DFT results

| crystal | space group | functional | result |
|---|---|---|---|
| orthorhombic Al<sub>2</sub>Ir<sub>2</sub>PdZnZr<sub>3</sub> | Amm2 | DFT (r2SCAN) | mean interband ε2 from 800 to 2500 nm 34 |
| monoclinic Cl<sub>7</sub>GaGe<sub>3</sub> | C2/m | r2SCAN+rVV10 shifted to the HSE06 gap | refractive index at long wavelengths 2.37; electronic permittivity 5.60; refractive index at 589 nm 2.51; birefringence at long wavelengths 0.169; birefringence at 589 nm 0.242; Abbe number 12 |
| trigonal Bi<sub>4</sub>Li<sub>2</sub>Mg<sub>2</sub>Sr<sub>3</sub> | P-3m1 | hybrid DFT (HSE06) | calculated band gap 1.1 eV |
| tetragonal Cr<sub>12</sub>Ga<sub>2</sub>S<sub>24</sub>Zn<sub>3</sub> | I-4m2 | DFT (r2SCAN) | electrons per atom (filled shells, Zn 3d) 10; band centre from the valence band top (filled shells, Zn 3d) -6.97 eV; electrons per atom (filled shells, Ga 4s) 1.0; band centre from the valence band top (filled shells, Ga 4s) -8.39 eV; electrons per atom (filled shells, Ga 4p) 1.6; electrons per atom (filled shells, Cr 3d) 4.7 |